cubic FeNi₂Sb (Fm3̄m, no. 225) was studied in PBEsol (remark: not the ground state), where its net moment equals 0.8 μB per atom. Co2Ag3Cu2 (C2/m) was studied in EAM (force field) (remark: without LO-TO splitting), where its top optical phonon equals 215 cm⁻¹. Within HSE06, hexagonal ZnTe (P6₄22, no. 181) ((101̄0)-plane biaxial strain: -1%) is found to have a lattice constant c of 9.628 Å, a density of 6.216 g/cm³, a mean distance to the nearest neighbour of 2.682 Å, a shortest distance from Zn to its first shell of neighbours of 2.678 Å, a longest distance from Zn to its first shell of neighbours of 2.691 Å and a strain normal to the (10-10) plane of 0.749 %. Measurements on unstrained ZnTe (cubic, F-43m) find a density of 5.72 g/cm³ (298 K). Within r2SCAN, monoclinic ordered Ag₂GeS₂Te₀.₅Se₀.₅ (Cm, no. 8) ((001)-plane biaxial strain: +2%) is found to have a mean electron mass of 0.14 electron masses.